Task: estimate the DFT-r2SCAN result for LaCoRuB2 (No. 119).
Answer: calculated band gap 0.00 eV

Q: What does DFT-HSE06 give for CaCrZr2N4 (No. 63)?
A: The calculated band gap is 0.00 eV.

Task: estimate the DFT-HSE06 result for TeOF2 (No. 29).
Answer: calculated band gap 4.69 eV

Task: estimate the DFT-HSE06 result for Eu2VF8 (No. 2).
Answer: calculated band gap 0.26 eV

Q: What does DFT-HSE06 give for Rb6Be8O11 (No. 2)?
A: The calculated band gap is 4.41 eV.

Q: What does r²SCAN+rVV10 give for Rb8CrZr6Br20 (No. 225)?
A: The calculated band gap is 1.08 eV.

Q: What does DFT-HSE06 give for Mn3Cr2Sb(PO4)6 (No. 1)?
A: The calculated band gap is 1.13 eV.

Task: estimate the GW (G₀W₀@r²SCAN) result for beta-Ca3Al2N4.
Answer: calculated band gap 4.42 eV

Task: estimate the DFT-HSE06 result for LiSc5S8 (F-43m).
Answer: calculated band gap 2.77 eV

Q: What does r²SCAN+rVV10 give for C16H17ClO (No. 2)?
A: The calculated band gap is 3.28 eV.

Task: estimate the DFT-r2SCAN result for NbFe2Pt3 (No. 123).
Answer: calculated band gap 0.00 eV

Q: What does DFT-HSE06 give for chalcopyrite zinc tin phosphide (No. 122)?
A: The calculated band gap is 1.68 eV.
In experiments on ZnSnP2 (I-42d), the band gap is 1.45 eV (chalcopyrite).